First-principles data

Compound  Symmetry  Case  Theory  Remark  E − E(Cm order, 100% unlike pairs) [meV atom⁻¹]
Si4CSn2Ge  P1  -  optB88-vdW  doubtful: it includes the strain energy of another functional's geometry  -100.3
CsIBr  Cm  Cm order with 25% unlike pairs  r2SCAN  -  14.90